Within r2SCAN+rVV10, PdNi2Se4 (Cmmm, #65) is found to have a ΔE_f of -0.2 eV/atom. WNbO4 (Cmmm, #65) was studied in RPA@r2SCAN, where its ΔE_f equals -2.2 eV/atom. SnGe6Pb (R3m, #160) was studied in HSE06, where its atomic volume equals 26 Å3/atom. Cu9Au2Pt (P-3m1, #164) was studied in PBEsol, where its bulk modulus equals 181 GPa. ZnCs2Si (Cmcm, #63) was studied in MS-B86bl, where its atomic volume equals 41 Å3/atom. Be2LiKAs2 (P-3m1, #164) was studied in PBEsol, where its atomic volume equals 18 Å3/atom. Within r2SCAN, Ni4Zn3Al (I4/mmm) (at 7.5 GPa) is found to have an atomic volume of 11 Å3/atom. Ir2Nb3Ti3 (R32, #155) was studied in PBEsol, where its single-crystal elastic constant C44 equals 100.3 GPa, its Poisson's ratio (Voigt–Reuss–Hill average) equals 0.325, its speed of sound (longitudinal, polycrystalline) equals 5.563 km s⁻¹, its polycrystalline shear wave velocity equals 2.833 km s⁻¹ and its Debye temperature derived from elastic moduli equals 375.9 K. Within optB86b-vdW+U, Zn2CdTe3 (Cmc21) is found to have an atomic volume of 30 Å3/atom. Ca2MgSnN (P4/mmm) was studied in PBEsol (remark: without LO-TO splitting), where its highest optical phonon frequency at Γ equals 599 1/cm. Within HSE06, CoNiZnGe (I-4m2) is found to have an atomic volume of 12 Å3/atom. Within PET-OMAD-S (machine-learned potential), Hf2WAl3 (R-3m) (+3% uniaxial strain along [0001], other dimensions held) is found to have an energy difference ΔE with respect to the unstrained lattice of 11.22 meV per atom and a longitudinal stress in uniaxial tension (+) or compression (−) of 6.554 GPa. SnS (P3m1, #156) (+0.75% biaxial strain in the (0001) plane) was studied in PBEsol on HSE06 bands + SOC, where its directionally averaged electron mobility at 300 K equals 97.67 cm² V⁻¹ s⁻¹, its average in-plane electron mobility at 300 K (strain plane) equals 108.0 cm² V⁻¹ s⁻¹ and its 300 K electron mobility, perpendicular to the plane of strain equals 77.06 cm² V⁻¹ s⁻¹. Measurements on SnS (Pnma) find an electron mobility of 92 cm²/(V s) (single crystal, 1.7e+18 carriers per cm³, 298 K, n-type, S-deficient SnS1-x (Sn:S about 1:0.96)). Within r2SCAN, AlFe2Ge (Fm-3m, #225) is found to have a ΔE_f of 0.0 eV/atom. Within vdW-DF2, CuMo2Ti2 (I4/mmm, #139) is found to have a density of states within about 0.2 eV of the Fermi energy of 1.046 states/eV per atom. Within r2SCAN, AlAgIrNb (F-43m, #216) (remark: without LO-TO splitting) is found to have a highest optical phonon frequency at Γ of 254 1/cm. Within vdW-DF2, CuCo3NbTa (R3m, #160) is found to have a density of states within about 0.2 eV of the Fermi energy of 1.390 states/eV per atom. Cd3MgS2Se2 (R3m, #160) (+2% biaxial strain in the (0001) plane, other dimensions held) was studied in r2SCAN, where its lowest zone-centre optic mode frequency (negative when imaginary) equals 27.08 1/cm. Within BLYP, Mg2Cd3ZnO6 (C2) is found to have a ΔE_f of -1.8 eV/atom. ZnAuPd (I4mm, #107) (+1.5% biaxial strain in the (001) plane) was studied in r2SCAN+SOC, where its density of states within about 0.2 eV of the Fermi energy equals 0.309 states/eV per atom and its average Fermi velocity equals 8.540 10⁵ m/s. Au2Mn (I4/mmm, #139) was studied in PET-OMat-S (machine-learned potential) (remark: without LO-TO splitting), where its highest optical phonon frequency at Γ equals 170 1/cm. NbZr (P4/nmm, #129) was studied in r2SCAN, where its atomic volume equals 21 Å3/atom. PbSi5C4Ge2 (P3m1, #156) was studied in HSE06, where its ΔE_f equals 0.5 eV/atom. Within r2SCAN, PdPt2Ni (P4/mmm, #123) is found to have a magnetization M of 0.5 μB/atom.